First-principles data

crystal  symmetry  case  functional  remark  result
Se8 Sn1 Tl4  R3m  uniaxial strain ε = -0.75% along [0001]  PET-OMAD-S+D3(BJ) (machine-learned potential)  -  elastic strain energy 0.245 meV per atom; uniaxial stress σ (positive in tension) -0.381 GPa
Hf2TiS6  C2/m  -  HSE06+D3(BJ)  -  computed direct gap Eg,dir 1.344 eV
Mn1 Ni1 Zr8  C2/m  uniaxial strain ε = -0.75% along [010]  PET-OMat-S (machine-learned potential)  -  cell volume per atom 20.4 Å³ per atom
arsenic pentachloride  P6₃/mmc  -  MACE-MPA-0+D3(BJ) (machine-learned potential)  -  single-crystal elastic constant C11 7.58 GPa; single-crystal elastic constant C12 6.90 GPa; single-crystal elastic constant C13 7.03 GPa; single-crystal elastic constant C33 41.14 GPa; single-crystal elastic constant C44 -0.98 GPa
Sc2VAsO8  Amm2  +2.25% biaxial strain in the (001) plane  GW (G0W0 from PBEsol)  -  strong-absorption onset (α = 10 μm⁻¹) 6.054 eV; reflectivity R(λ = 589 nm) 9.497 %; real refractive index (589 nm) 1.891; imaginary refractive index (589 nm) 0.000; real refractive index (193 nm) 2.632; imaginary refractive index (193 nm) 0.580
Mn1 Ni5  C2/m  -  MACE-MPA-0 (machine-learned potential)  -  cell volume per atom 11.3 Å³ per atom
La2FeTe  R-3m  -  hybrid DFT (HSE06)  without LO-TO splitting  maximum zone-center phonon frequency (no LO-TO splitting) 164 cm-1
Sc2 Se3 Sn3 Te3  C2/m  -  MACE-MPA-0 (machine-learned potential)  -  formation energy from the elements -0.75 eV/atom
C3 Ge3 Si4  Cm  under 16 GPa pressure  r²SCAN+rVV10  doubtful: the k-mesh, or the interpolation on it, may be too coarse  density of states N(E) averaged over approximately EF ± 0.2 eV 0.109 states/eV per atom
Ga2AlB2P5  R3m  -  DFT (r2SCAN)  -  electron band mass 0.41 mₑ
Co1 Cu2 Ga1 Sc4  R3̄m  -  hybrid DFT (HSE06)  -  formation energy from the elements -0.36 eV/atom
Cd1 S4 Sn3  P4̄3m  -  r²SCAN+rVV10  -  optical transition energy (median) 4.042 eV
Cl2 Hf1 I4 Zr1  C2  under biaxial strain of -1% in the (001) plane  r²SCAN+D3(BJ)  doubtful  density of states N(E) averaged over approximately EF ± 0.2 eV 0.325 states/eV per atom
Ga1 Ge1 Sc1  Cmcm  -  hybrid DFT (HSE06)  -  Debye temperature from elastic constants 341.1 K
Co9 Ga2 Zn1  P4/mmm  -4.5% (001) biaxial strain, out-of-plane dimension fixed  CHGNet 0.3.0 (machine-learned potential)  -  elastic strain energy 53.38 meV per atom; mean in-plane stress σ∥ (positive = tensile) -20.08 GPa
Ag1 Ni1 Sn6  R3̄  -  MVS  -  density of states N(E) averaged over approximately EF ± 0.4 eV 0.392 states/eV per atom